* PS2 (space group P21): r²SCAN+rVV10 B/G 1.62, speed of sound (longitudinal) 3.38 km s⁻¹, shear-wave speed cs 1.96 km s⁻¹, average sound velocity 2.18 km s⁻¹, Debye characteristic temperature 231 K, glass limit of κ_lat 0.51 W/m·K
* BaAg2CuF8 (space group I-4): r²SCAN B/G 5.14, speed of sound (longitudinal) 3.72 km s⁻¹, shear-wave speed cs 1.46 km s⁻¹, average sound velocity 1.66 km s⁻¹, Debye characteristic temperature 205 K, glass limit of κ_lat 0.64 W/m·K
* C4H4O5N (space group P-1): r²SCAN+rVV10 B/G 2.14, speed of sound (longitudinal) 4.40 km s⁻¹, shear-wave speed cs 2.36 km s⁻¹, average sound velocity 2.64 km s⁻¹, Debye characteristic temperature 376 K, glass limit of κ_lat 1.2 W/m·K
* La2MgAl (space group Fm-3m): r²SCAN (remark: metallic, and in good metals electrons carry most of the heat) B/G 1.60, speed of sound (longitudinal) 4.05 km s⁻¹, shear-wave speed cs 2.36 km s⁻¹, average sound velocity 2.62 km s⁻¹, Debye characteristic temperature 253 K, glass limit of κ_lat 0.51 W/m·K